Simulation summary

Ta4CoP in I422 by DFT-r2SCAN -> product of resistivity and electron mean free path along the c direction 44.01 10⁻¹⁶ Ω m²
O3-sodium cobalt oxide in R-3m by RPA@r2SCAN -> formation energy per atom -1.5 eV atom⁻¹
NbMo in Cmm2 by DFT-r2SCAN -> density of states N(E) averaged over approximately EF ± 0.2 eV 0.654 states/eV per atom, ħω_p (directional average) 7.287 eV, orientationally averaged ρλ figure of merit 7.379 10⁻¹⁶ Ω m²
Ti₃VC₂N₂ in Cmmm by optB88-vdW (remark: doubtful: it includes the strain energy of another functional's geometry) -> formation energy per atom -1.4 eV atom⁻¹